Simulation summary

Ba2ZnGa4Ge3 (space group P-4m2)
functional: r²SCAN+SOC
DOS near E_F (about ±0.4 eV): 0.267 states/eV per atom

NiAs-type AlP (space group P63/mmc), Cr substituting for Al, 1 in 18
functional: PBEsol+DMFT
largest paramagnetic-state d-shell local moment at long times: 3.056 μ_B
largest instantaneous d-shell moment m_inst: 3.319 μ_B

Ta2NbB6 (space group P-31m), Pb substituting for Ta, 1 in 6
functional: DFT (r2SCAN)
DOS near E_F (about ±0.4 eV): 0.327 states/eV per atom

VBr2I (space group Cmcm), Se_Br center, substituted fraction x = 1/16
functional: HISS
cell spin magnetic moment: 15 μ_B
maximum spin magnetic moment on a single atom: 1.941 μ_B

SrScAgSeTe2 (space group Cmcm)
functional: DFT-PBEsol
remark: without LO-TO splitting
ω_max(Γ): 218 cm^-1

MnPt2Cu6(001) slab (space group C2/m), 11.1 Å slab
functional: DFT (r2SCAN)
remark: not the ground state
magnetization M: 0.49 μB per atom

Zr2N2O (space group Immm), substitutional vanadium impurity at the zirconium site, with 10% vanadium and +3% equibiaxial strain parallel to (100) in the ordered crystal's frame
functional: PBEsol+U
cell spin magnetic moment: 1 μ_B
maximum spin magnetic moment on a single atom: 0.991 μ_B

Ta2Mo (space group I4/mmm), (110) surface, 11.3 Å film
functional: DFT-PBEsol
surface energy σ: 2.80 J/m^2

InAu2SbBi2, slab cut parallel to the (11-20) plane, thickness t ≈ 9 Å (ordered-cell indices), Al substitution at the outermost In sites
functional: DFT (r2SCAN)
DOS near E_F (about ±0.2 eV): 0.382 states/eV per atom

Mn2FeB2(101) slab (space group P4/mbm), 5.1 Å slab
functional: DFT (r2SCAN)
remark: doubtful
WF: 4.18 eV

CaCr2O6 (space group C2/m), Y_Ca center, substituted fraction x = 1/4
functional: mTASK
cell spin magnetic moment: 9 μ_B
maximum spin magnetic moment on a single atom: 1.691 μ_B

Co2CuPtNi3 (space group P-1)
functional: EAM (force field)
atomic volume: 11.4 Å³/atom

La2SnSe5 (space group Pbam)
functional: MACE-MPA-0 (machine-learned potential)
Voigt–Reuss–Hill shear modulus: 24.25 GPa
modulus of elasticity (Hill average): 63.95 GPa
Poisson's ratio (Voigt–Reuss–Hill average): 0.319
longitudinal sound speed in the polycrystalline material: 3.792 km/s
S-wave velocity of the polycrystalline material: 1.956 km/s
elastic-constant Debye temperature T_D: 220.3 K

TaMoCuAl8 (space group Cm), v_Al[0] center (next to 8 Al, 1 Mo and 3 Ta), 33-atom supercell
functional: r²SCAN-L
DOS near E_F (about ±0.4 eV): 0.322 states/eV per atom

PbSnS2 (space group Pmmn), (100) surface, 6.2 Å film
functional: DFT (r2SCAN)
remark: doubtful: it includes the strain energy of another functional's geometry
surface energy σ: 0.51 J/m^2

MgV2P2O10 (space group C2/m), Fe_V center, substituted fraction x = 1/6
functional: BEEF-vdW
calculated width of the largest electronic gap close to E_F: 0.911 eV
calculated ε(lowest unoccupied) − ε(highest occupied): 0.000 eV

In4AlGaP2Bi4 (space group C222)
functional: SevenNet-l3i5 (machine-learned potential)
B_0: 42 GPa

Ca2MnPd3As4 (space group P-4m2), Pd_As[0] center (site 2 of 3), 30-atom simulation cell, with respect to the elemental phases
functional: DFT-PBEsol
formation energy: 0.48 eV

Ir5RhAl6(010) slab (space group Cmmm), 12.7 Å slab
functional: DFT-PBEsol
DOS near E_F (about ±0.2 eV): 0.314 states/eV per atom

CaCo4Sn6 (space group I-42m)
functional: DFT-PBEsol
elastic stiffness coefficient c33: 207.8 GPa
elastic stiffness coefficient c44: 70.41 GPa
Poisson's ratio (Voigt–Reuss–Hill average): 0.261
longitudinal sound speed in the polycrystalline material: 4.902 km/s
S-wave velocity of the polycrystalline material: 2.788 km/s
elastic-constant Debye temperature T_D: 348.9 K

Cd2OSe (space group I-42d)
functional: MACE-MPA-0 (machine-learned potential)
atomic volume: 22.3 Å³/atom

Cs2AgPbCl6 (space group Fm-3m)
functional: SevenNet-0 (machine-learned potential)
atomic volume: 32.6 Å³/atom

Nb2VAu(110) slab (space group P4/mmm), 11.4 Å slab
functional: DFT (r2SCAN)
WF: 4.41 eV

Pd8AuSn6 (space group R-3)
functional: DFT-PBEsol
DOS near E_F (about ±0.4 eV): 0.383 states/eV per atom

Nb4Al2CN (space group P-3m1)
functional: DFT (r2SCAN)
a-axis lattice constant: 3.044 angstrom
unit-cell edge length c: 14.19 angstrom

Sr2TiO3F2(100) slab (space group P4/nmm), 3.8 Å slab
functional: hybrid DFT (HSE06)
calculated lowest direct bandgap: 5.519 eV

InAl3N4(11-20) slab (space group R3m), 8.0 Å slab
functional: HSEsol+SOC
valence band maximum below the vacuum level: 5.90 eV

VRuRh4 (space group P2/m)
functional: WC
calculated band-gap energy: 0.00 eV

Y2Cu2Ga (space group Cmmm)
functional: hybrid DFT (HSE06)
DOS near E_F (about ±0.2 eV): 0.437 states/eV per atom

BaPtN (space group P42/mmc), v_N[0] center, 24-atom simulation cell, with respect to the elemental phases
functional: DFT-PBEsol
formation energy: 2.34 eV

vacancy-ordered double perovskite Cs2HfBr6 (space group Fm-3m), (111) surface, 6.2 Å film
functional: DFT (r2SCAN)
valence band maximum below the vacuum level: 6.62 eV

Ba2Zn3In2 (space group C2/m)
functional: hybrid DFT (HSE06)
DOS near E_F (about ±0.4 eV): 0.591 states/eV per atom